Computed values

| Compound | Symmetry | System | Theory | Remark | net spin moment [μB/atom] |
|---|---|---|---|---|---|
| Ta2Rh2In | - | thin film exposing the (001) face, around 8 Å in thickness, indices relative to the ordered structure's axes, outermost Ta exchanged for V | MS-PBEl | - | 0.99 |
| monoclinic MgCr5Te3Se5 | Cm | - | hybrid DFT (HSE06) | - | 1.14 |
| tetragonal La3Cr2N6 | I4/mmm | - | OFR2 | doubtful | 0.20 |
| cubic TaMnFeSn | F-43m | (110) surface plane, 12.9 Å thick | r2SCAN+rVV10 | - | 1.18 |
| cubic VPd3 | Pm-3m | (111) surface plane, 4.4 Å thick | r2SCAN+SOC | - | 0.55 |
| Ir2CoZn | - | thin film exposing the (100) face, approximately 9 Å thick, with Mn on the outermost Co sites | hybrid DFT (HSE06) | - | 0.63 |
| tetragonal CoNi2Cu2Al5 | P4mm | - | DFT (PBEsol) | - | 0.04 |
| trigonal Rh2Co | P-3m1 | (10-10) surface plane, 6.8 Å thick | DFT (r2SCAN) | - | 1.13 |